Task: estimate the rev-vdW-DF2 result for CoNi2Ag in #166.
Answer: mean density of states in a window of roughly ±0.2 eV centred on E_F 1.241 states/eV per atom, average v_F 2.838 10⁵ m/s, DOS spin polarization near E_F -73.02 % and max. atomic spin moment m_s 1.735 Bohr magnetons

Task: estimate the PBEsol result for ScZrGa in #107 (lattice parameters set to ScZrAl values).
Answer: mean density of states in a window of roughly ±0.2 eV centred on E_F 0.856 states/eV per atom and average v_F 2.926 10⁵ m/s

Task: estimate the r²SCAN result for Nb3Ru4Cu in I4/mmm (-1.2% biaxial strain in the (001) plane).
Answer: mean density of states in a window of roughly ±0.2 eV centred on E_F 0.291 states/eV per atom, strain-induced change in total energy 5.225 meV atom⁻¹ and mean in-plane stress σ_∥ (positive = tensile) -4.673 GPa

Task: estimate the MS2 result for Mg5Ti3 in #139.
Answer: mean density of states in a window of roughly ±0.2 eV centred on E_F 1.188 states/eV per atom

Q: What does LDA give for TiAuAl2 in #123?
A: The mean density of states in a window of roughly ±0.2 eV centred on E_F is 0.464 states/eV per atom and the average v_F is 4.964 10⁵ m/s.

Task: estimate the LAK result for LaPd2Ga3 in #191.
Answer: mean density of states in a window of roughly ±0.2 eV centred on E_F 0.387 states/eV per atom

Task: estimate the HISS result for MgHf3P4 in #221.
Answer: mean density of states in a window of roughly ±0.2 eV centred on E_F 0.219 states/eV per atom

Q: What does PBEsol give for Ti2Co in #140 (lattice parameters set to Zr2Co values)?
A: The mean density of states in a window of roughly ±0.2 eV centred on E_F is 1.419 states/eV per atom.